Computed values

Task: estimate the optB88-vdW//rev-vdW-DF2 result for the reaction TiI4(g) + 6 SiH2I2(g) → TiSi2(s) + 4 SiI4(g) + 6 H2(g), per TiI4 consumed (remark: this method missed its lab check, putting depositions too far uphill).
Answer: ZPE-uncorrected reaction energy (electronic energies only) 0.30 eV, Gibbs free energy of reaction at 200 °C and 1 bar partial pressure of each gas -0.70 eV, Gibbs free energy of reaction at 300 °C and 1 bar partial pressure of each gas -0.87 eV and Gibbs free energy of reaction at 400 °C and 1 bar partial pressure of each gas -1.05 eV

Task: estimate the HSE06 on r2SCAN geometries result for an O atom (bonded to 2 Ga and 1 Zn; 2.96 Å from the defect) at an O vacancy holding one H (charge -1; as H on metal; the missing O was bonded to 1 Ga and 2 Zn; nearest metals Zn at 1.9 Å, Ga at 2.0 Å, Zn at 2.1 Å, Ga at 2.6 Å and Zn at 2.9 Å) in a-InGaZnO4 (remark: such values missed their lab check; a learned potential made the glass; metals trap two of the electrons, and in HSE06 such forms are almost never as stable as charge +1; includes a lasting rearrangement of the glass).
Answer: C_Q (e²qQ/h) of ¹⁷O 5.14 MHz

Q: What does ωB97X-D3(BJ) give for gaseous Ca(O2CH)⁺ (singlet, cation of: (formato)calcium)?
A: The energy of zero-point vibrations is 0.645 eV, the smallest harmonic wavenumber is 244 cm-1 and the highest normal-mode frequency (harmonic) is 3126 cm-1.

Q: What does PBEsol ΔSCF on r2SCAN+rVV10 geometries give for a C atom (in C3H7AlO; bonded to H, O and 2 C) of the adsorbed product of the step O-AlMe(OiPr)* + H → O-Al(OiPr)* + CH4 (earlier: AlMe2(OiPr) monomer binds at O-H and loses Me as CH4) on α-cristobalite SiO2(101) surface with 4.9 single silanol groups per nm² (coverage 0.61 per nm²) (remark: its lab check passed, but had no case like this; the product may have lower forms)?
A: The C 1s core-level binding energy (CLBE, from the surface's pre-adsorption vacuum level, aligned to one measured peak) is 291.78 eV.

Task: estimate the harmonic transition-state theory on rev-vdW-DF2 result for the reaction Al(C2H5)2F* → Al(C2H5)F* + C2H5* on Al/Rh-terminated RhAl(110) (remark: this method missed its lab check on barriers).
Answer: log10(k_f/s⁻¹) at 200 °C 11.9, log10(k_f/s⁻¹) at 300 °C 12.2, log10(k_f/s⁻¹) at 400 °C 12.3, log10 k_b (s⁻¹ per site, unit coverages) at 300 °C 9.8 and log10 of the reactive uptake coefficient per gas-surface collision at T = 300 °C 0.0

Q: What does PBE0-D3(BJ)/SMD//B3LYP-D4 give for OH⁻-induced splitting of ZrF3-OZr(OH)3 (ZrO2 model cluster) at its Zr–O bond under aqueous conditions (3 further explicit waters, etchant at 1 mol/L, hydrolysis) (remark: this method missed its lab check; includes the metal's uptake of water; the metal may hold too few waters; forms with a further bridge, which can be much lower, were left out)?
A: The complexation free energy at 25 °C (reactant complex minus separated reactants) is -115.1 kJ/mol, the Gibbs energy of the activated complex for zirconium–oxygen bond rupture minus that of the isolated reactants at 25 °C is -59.8 kJ/mol and the relative free energy of the product complex (PC) at 25 °C, with the sum of the isolated reactants set to zero is -98.3 kJ/mol.

Q: What does transition-state theory on r2SCAN+rVV10 give for one Ne atom on free-standing monolayer h-BN with a four-atom hole (one N and its three neighbours) whose 6 rim atoms each carry one H (remark: not checked against measurements; rough, by a factor of ten or more; no tunnelling)?
A: The per-pore rate of crossing the membrane barrier as log₁₀(r/s⁻¹), from the free gas at 25 °C and 1 bar is -1.1, the log10(A/s⁻¹) for barrier crossing through the sheet, per pore, from the gas at 1 bar and 25 °C is 6.0, the per-pore rate of crossing the membrane barrier as log₁₀(r/s⁻¹), from the free gas at 400 °C and 1 bar is 3.1 and the log10(A/s⁻¹) for barrier crossing through the sheet, per pore, from the gas at 1 bar and 400 °C is 6.3.

Q: What does harmonic transition-state theory on r2SCAN+rVV10//rev-vdW-DF2 give for the decomposition of adsorbed BH2OC(CF3)(CHC(CF3)(O)) to adsorbed hfac and BH2 on Ru(0001) (hfac: hexafluoroacetylacetonate) (remark: the same calculation in rev-vdW-DF2 missed its lab check on barriers)?
A: The log10(k_f/s⁻¹) at 200 °C is 5.4, the log10(k_f/s⁻¹) at 300 °C is 6.7, the log10(k_f/s⁻¹) at 400 °C is 7.7, the log10 k_b (s⁻¹ per site, unit coverages) at 300 °C is 8.4 and the log10 of the reactive uptake coefficient per gas-surface collision at T = 300 °C is 0.0.

Task: estimate the LAK on r2SCAN geometries result for an In atom (neighbours O at 2.08, 2.08, 2.17, 2.22 and 2.29 Å; H at 2.38 Å; nearest metal Ga at 3.06 Å; 2.38 Å from the defect) at an O vacancy holding two H (charge +1; as H2; the missing O was bonded to 1 In and 2 Ga; nearest metals Ga at 1.9 Å, Ga at 2.2 Å, In at 2.4 Å, Ga at 3.3 Å and Ga at 3.6 Å) in amorphous InGaO_x (In/Ga = 1/5) (remark: not checked against measurements; a learned potential made the glass; the isotropic part lacks core polarization; this form is never the stable one in HSE06).
Answer: ¹¹⁵In hyperfine tensor average (A_xx + A_yy + A_zz)/3 166 MHz, principal hyperfine parameter A_ii of ¹¹⁵In (smallest in magnitude) 151 MHz, principal value of A(¹¹⁵In) with the second-largest magnitude 154 MHz and ¹¹⁵In A-tensor principal value (largest by absolute value) 193 MHz

Task: estimate the r2SCAN+rVV10 result for hydroxylated monoclinic ZrO2(-111), with 4.5 bridging OH per nm², after adsorbing 3.0 HF per nm² (1.33 nm² cell) (remark: a rebuilt layer, which a real surface needn't reach).
Answer: average Bader charge on added H atoms coordinated to 1 O 0.65 e and average H–O bond length of added H bonded to 1 O 0.986 Å

Q: What does scalar-relativistic LDA give for an isolated pair of neutral He and N atoms (lowest electronic state found, classical scattering by the repulsive part of the potential, by centre-of-mass energy) (remark: not checked against measurements)?
A: The momentum-transfer cross section at 100 eV is 0.566 Å², the momentum-transfer cross section at 300 eV is 0.254 Å², the momentum-transfer cross section at 1000 eV is 0.0757 Å² and the momentum-transfer cross section at 3000 eV is 0.0184 Å².

Q: What does r2SCAN+rVV10//rev-vdW-DF2 give for CH3CHNCH3(a) → CH3CNCH3(a) + H(a) on NiSi(111)-Ni/Si (remark: not checked against measurements)?
A: The reaction energy relative to isolated adsorbed species, without coadsorbate interactions is -0.07 eV.

Task: estimate the r2SCAN + defect scattering theory result for Zr(Si) in CoSi2 [Fm-3m, No. 225] (remark: not checked against measurements).
Answer: specific residual resistivity (dilute limit) 15.5 μΩ cm per at.%

Q: What does HSE06 on r2SCAN geometries give for an O atom (bonded to 1 In and 3 Zn at 1.94 to 2.23 Å) in amorphous In-Zn oxide (In:Zn = 1:1) (defect-free, quenched sample 4) (remark: such values missed their lab check; a learned potential made the glass; the sign means little, as η is near 1)?
A: The C_Q (e²qQ/h) of ¹⁷O is 2.06 MHz.

Task: estimate the rev-vdW-DF2 result for the band of the Si-H stretch of SiH bonded to three Si (5 modes per cell) at the reacting site before the step Si-H* + SiMe3(NMe2) → Si-SiMe3* + HNMe2 on H-terminated Si(111) (one H per surface Si atom) (1.2 nm² cell) (remark: not checked against measurements).
Answer: IR intensity per cell with the field normal to the surface 76 km/mol

Task: estimate the DFT-LDA result for a Ga2Se3 monolayer (α-In2Se3 prototype) (at -1% biaxial strain, relaxed from a polar start, fourfold metal below and sixfold above) (remark: not checked against measurements).
Answer: calculated electronic band gap 1.00 eV

Q: What does ωB97X-D3(BJ) give for the product complex of the gas-phase abstraction InF3 + CH3 → InF2 + CH3F (doublet)?
A: The r_In–F (bond cleaved in the reaction) is 2.40 Å, the bond order (Mayer) of the In–F bond broken on going from reactants to products is 0.16, the C–F separation for the bond created by the reaction is 1.43 Å and the bond order (Mayer) of the C–F bond formed on going from reactants to products is 0.76.

Task: estimate the r2SCAN+rVV10 result for GeH4 adsorbed on amorphous Al2O3 with 7.2 F per nm² (coverage 0.90 per nm², intact) (remark: one small patch, and a learned potential made the glass; the surface is metastable, as it has a lower form).
Answer: distortion energy of the surface on adsorption 0.11 eV, distortion energy of the adsorbate, E_dist,ads 0.06 eV, adsorbate-surface interaction energy relative to the deformed fragments -0.64 eV, non-local van der Waals contribution to the adsorption energy -0.16 eV, ΔE_ZPE on adsorption 0.06 eV and maximum adsorbate vibrational wavenumber (harmonic approximation) 2228 cm-1

Task: estimate the ωB97M-V//PBE0-D3(BJ) result for the gas-phase reaction SeHMe → SeMe + H.
Answer: ΔH_diss(298 K) of the bond 309.3 kJ/mol, ΔG_r at 298 K and 1 bar 279 kJ/mol, ΔG_r at 500 K and 1 bar 258 kJ/mol and ΔG_r at 700 K and 1 bar 236 kJ/mol

Task: estimate the scalar-relativistic PBE0 result for an isolated pair of neutral Mg and Y atoms (lowest electronic state found, classical scattering by the repulsive part of the potential, by centre-of-mass energy) (remark: not checked against measurements).
Answer: momentum-transfer cross section at 100 eV 3.77 Å², momentum-transfer cross section at 300 eV 2.04 Å², momentum-transfer cross section at 1000 eV 0.988 Å² and momentum-transfer cross section at 3000 eV 0.455 Å²

Q: What does harmonic transition-state theory on RPBE//rev-vdW-DF2 give for *SiBrCl3 → *SiBrCl2 + *Cl on Mo3Si(110) (Si-terminated) (remark: DFT didn't follow the whole path)?
A: The log10 k_b (s⁻¹ per site, unit coverages) at 300 °C is 0.0 and the log10 of the reactive uptake coefficient per gas-surface collision at T = 300 °C is -11.4.

Task: estimate the r2SCAN meta-GGA result for polar orthorhombic (Pca21) HfO2 with In on 18.8% of the cation sites and compensating vacancies on 4.69% of the O sites (stress-free, one quasi-random Hf26In6O61 cell, single domain, axis 1 the long one and 3 along the polarization as counted from fluorite) (remark: not checked against measurements; the polar phase is strongly distorted).
Answer: elastic constant C11 328 GPa, elastic constant C22 376 GPa, elastic constant C33 390 GPa, elastic constant C23 131 GPa, elastic constant C13 103 GPa and elastic constant C12 125 GPa

Q: What does r2SCAN+rVV10 give for the reaction benzotriazole → C6H4N3* + H* (by N-H scission) on bare Cu(111) (0.88 nm² cell)?
A: The d_TS(N–H) of the bond cleaved in the reaction is 1.43 Å, the lower bound on the saddle-point imaginary frequency is 1295 cm-1 and the zero-point vibrational energy (ZPVE) correction to the transition-state energy vs separated reactants is -0.22 eV.

Task: estimate the r2SCAN+rVV10//rev-vdW-DF2 result for the dissociation of adsorbed CH2NC into adsorbed CH2 and CN on the Si-terminated NiSi2(111) surface (remark: not checked against measurements).
Answer: reaction energy relative to isolated adsorbed species, without coadsorbate interactions 0.00 eV

Task: estimate the optB88-vdW//rev-vdW-DF2 result for the reaction Sc(CH3C(CH2)CH3)Cp2* → ScCp2* + CH3C(CH2)CH3* on Al/Sc-terminated Al3Sc(111) (remark: the same calculation in rev-vdW-DF2 missed its lab check; the path may rise further; only an estimate, as no saddle converged).
Answer: activation energy from the adsorbed reactant 0.04 eV

Q: What does transition-state theory on PBE0-D3(BJ) give for the gas-phase reaction Zr(OMe)4 + H2S → Zr(OMe)3(SH) + MeOH (remark: not checked against measurements; the saddle lies below the separated products; the barrier from the reactants' complex may be much higher)?
A: The base-10 logarithm of the per-molecule reaction rate in s⁻¹ at 200 °C and p(co-reactant) = 100 Pa is 2.4, the base-10 logarithm of the per-molecule reaction rate in s⁻¹ at 300 °C and p(co-reactant) = 100 Pa is 2.5 and the base-10 logarithm of the per-molecule reaction rate in s⁻¹ at 400 °C and p(co-reactant) = 100 Pa is 2.7.

Task: estimate the r2SCAN+rVV10 result for one Cu atom on a free-standing 1H-MoS2 sheet with an O impurity on one S site of the upper surface (at the transition state for passing through).
Answer: height relative to the layer mid-plane (negative below) -0.09 Å, q_Bader(Cu) 0.42 e, Hirshfeld atomic spin moment, Cu 0.06 μ_B, total magnetization 1 μ_B, minimum Cu–O separation 2.00 Å and minimum Cu–S separation 2.26 Å

Q: What does DFT (PBEsol) give for interstitial B in Ta [Im-3m] (remark: not checked against measurements)?
A: The site energy of B relative to its most favourable site, E_f − E_f,min is 0.00 eV.

Q: What does DD-PBE0 give for O_i defect in amorphous In-Ga-Zn oxide, cation ratio In:Ga:Zn = 10:1:1 (at a site where it rests at charge 0 as a peroxide ion, with O bonded to Ga at 1.87 Å, In at 2.24 Å, and O bonded to In at 2.21 Å, In at 2.30 Å, Fermi level at the conduction band minimum, against ½O2) (remark: a learned potential made the glass; not checked against measurements, and a related check on crystals missed; a single hole may be bound too weakly; one site in one model)?
A: The ΔE_f (charge -1) is 1.01 eV.

Task: estimate the HSE06 (relaxed in HSE06) + transition-state theory with r2SCAN prefactors result for H at an interstitial site in amorphous Ga-Zn oxide (Ga:Zn = 5:1 at. ratio) (mean over sites) (remark: a learned potential made the glass; not checked against measurements).
Answer: log10 of the proton hop rate (s⁻¹) to another O, lowest-barrier hop, charge state +1, 100 °C 4.7, log10 of the proton hop rate (s⁻¹) to another O, lowest-barrier hop, charge state +1, 250 °C 7.0 and log10 of the proton hop rate (s⁻¹) to another O, lowest-barrier hop, charge state +1, 400 °C 8.4

Q: What does DFT (PBEsol) give for nonpolar orthorhombic Pbcn HfO2 co-doped with 6.25% Nb on the cation sublattice and 3.12% N on the anion sublattice (stress-free, one quasi-random Hf30Nb2O62N2 cell) (remark: not checked against measurements)?
A: The relative energy (polar Pca2_1 phase = 0) is 53.9 meV per formula unit.

Q: What does harmonic transition-state theory on RPBE//rev-vdW-DF2 give for the reaction W(CO)6* + O* → W(CO)5* + CO2* on the W(110) surface (remark: a lower minimum lies just before the saddle; DFT didn't follow the whole path)?
A: The log10 of the forward rate coefficient in s⁻¹ per surface site at 200 °C, for unit coverages of the reactants is 5.3, the log10 of the forward rate coefficient in s⁻¹ per surface site at 300 °C, for unit coverages of the reactants is 6.4 and the log10 of the forward rate coefficient in s⁻¹ per surface site at 400 °C, for unit coverages of the reactants is 7.2.